silicon (Fd-3m, No. 227); HSE06; calculated energy gap: 1.1 eV; vs experiment: Si (α): band gap = 1.1 eV
indium(101)/lithium tantalate (11−20); r2SCAN+rVV10; film–substrate separation: 2.22 angstrom
interstitial oxygen at the interface of germanium grown on (001)-oriented silicon, 1.69×10¹⁴/cm²; HSE06 (remark: a nearly equal site gives another shift); segregation energy from bulk Si: -0.06 eV; segregation energy from bulk Ge: -1.68 eV; partitioning energy (bulk Ge minus bulk Si): 1.63 eV; impurity-induced band-offset change (Ge minus Si): 0.06 eV
P-3m1 tin diselenide (0001) grown on F-43m gallium nitride (111)A; r2SCAN+rVV10 with HSE06 band edges; barrier height for holes going from SnSe2 to GaN: 1.78 eV; barrier height for electrons going from GaN to SnSe2: 0.04 eV
P-3m1 silicon ditelluride (01-11) on top of I-42m copper cadmium tin sulfide (001); r2SCAN+rVV10 (remark: this method failed a lab check: work of separation); work of separation: 0.35 J/m^2
calcium zirconate/silver niobate heterojunction on KTaO3(001); a dielectric-dependent hybrid + spin-orbit coupling; barrier height for holes going from CaZrO3 to AgNbO3: -1.256 eV; calculated band gap of CaZrO3: 6.178 eV; calculated band gap of AgNbO3: 2.241 eV
Fm-3m aluminum(100) on top of I-4 CZTSe(100); r2SCAN+rVV10 (remark: this method failed a lab check: work of separation); work of separation: 1.26 J/m^2
nickel germanide on c-BN(001); r2SCAN with HSE06 band edges (remark: this method failed its lab check); electron injection barrier: 3.39 eV; hole injection barrier: 2.39 eV
largely disordered W3Ba on amorphous Al2O3 with 7 O/nm² between them; r²SCAN (remark: a learned potential made the glass); work function of the metal surface exposed by separating the interface: 2.429 eV
F-43m copper(I) bromide (110) grown on Fd-3m silicon(110); HSE06 (remark: not checked against measurements); barrier height for holes going from CuBr to Si: -0.63 eV; barrier height for electrons going from Si to CuBr: 0.42 eV
iridium(111)/polar orthorhombic hafnia-structured zirconia(210); r2SCAN+rVV10 (remark: this method failed a lab check: a work of adhesion's change between two substrates); work of separation: 1.25 J/m^2; work of adhesion (limited to the metal's work of cohesion): 1.25 J/m^2; Young–Dupré contact angle: 125 deg
Cmcm scandium monosilicide (001) on top of Imm2 copper germanium telluride (010); r2SCAN+rVV10; work of separation: 1.32 J/m^2; shortest distance across the interface: 2.23 angstrom; contact potential difference V_CPD: -1.04 eV
titanium nitride (001)/sodium fluoride (110); r2SCAN+rVV10 with HSE06 band edges; electron injection barrier: 1.61 eV
Br dissolved in Ti at 750 K; r²SCAN; intergranular segregation free energy: -0.850 eV; GB segregation energy at the energetically preferred site: -0.969 eV; ΔV per solute atom: 1.038 Å^3
P-31m ditantalum nitride (0001) on top of P6/mmm zirconium diboride (10-11); r2SCAN+rVV10; work of separation: 4.65 J/m^2; shortest distance across the interface: 2.16 angstrom; contact potential difference V_CPD: 0.83 eV
Pnma antimony selenide (100) grown on I-4 zinc gallium telluride (100); r2SCAN+rVV10 with HSE06 band edges; barrier height for holes going from Sb2Se3 to ZnGa2Te4: 0.48 eV; barrier height for electrons going from ZnGa2Te4 to Sb2Se3: 0.28 eV
P-3m1 SrMg2N2(10-11) on top of P6_3mc cadmium selenide (11-20); r2SCAN+rVV10; work of separation: 0.58 J/m^2; shortest distance across the interface: 2.31 angstrom; potential step due to the interface dipole: -1.87 eV
C2/m arsenic telluride (001) on top of P4_2/mnm germanium dioxide (100); r2SCAN+rVV10; work of separation: 0.23 J/m^2; shortest distance across the interface: 2.96 angstrom; potential step due to the interface dipole: -0.70 eV
I4/mmm Sr3Ti2O7(001) grown on I-42d copper indium telluride (001); r2SCAN+rVV10 with HSE06 band edges; barrier height for holes going from Sr3Ti2O7 to CuInTe2: -1.23 eV; barrier height for electrons going from CuInTe2 to Sr3Ti2O7: 1.39 eV
Er3Si5 on gallium arsenide (110); r²SCAN; energy per unit interface area: 0.04 J/m^2
Pmn2_1 Cu2MgSiSe4(010) on top of C2/m bismuth disulfide (10-1); r2SCAN+rVV10; work of separation: 0.60 J/m^2; shortest distance across the interface: 2.24 angstrom; potential step due to the interface dipole: 0.03 eV
gallium antimonide/InAs0.875P0.125 heterojunction on GaSb(001); HSE06 + spin-orbit coupling; barrier height for electrons going from GaSb to InAs0.875P0.125: -0.828 eV; barrier height for holes going from GaSb to InAs0.875P0.125: 0.583 eV; calculated band gap of GaSb: 0.589 eV; calculated band gap of InAs0.875P0.125: 0.344 eV
F-43m BN(100) on Cmcm CsCuO(100); r2SCAN+rVV10 with HSE06 band edges; barrier height for holes going from BN to CsCuO: 0.33 eV; barrier height for electrons going from CsCuO to BN: 3.93 eV
Hg0.4375Cd0.1875Mg0.375Se0.9375Te0.0625/In0.125Ga0.875Sb heterojunction on GaSb(110); HSE06 + spin-orbit coupling (remark: this method failed a lab check: barrier for electrons); barrier height for electrons going from Hg0.4375Cd0.1875Mg0.375Se0.9375Te0.0625 to In0.125Ga0.875Sb: 0.669 eV